crystal & method & remark & nearest-neighbour distance to Al at the saddle point for the most facile hop [angstrom] & perpendicular height at the transition state for the most favourable hop, referenced to the clean surface's highest atom [angstrom] & net atomic charge from Bader analysis at the saddle of the easiest hop [e] & magnitude of the adatom's Hirshfeld magnetic moment (spin only) at the easiest hop's transition state [Bohr magnetons] \\
\hline
a single Mo adatom on Al(111) under 1.5% of biaxial tension & r²SCAN+rVV10 & functionals disagree on its spin & 2.58 & 1.95 & -1.01 & 3.43 \\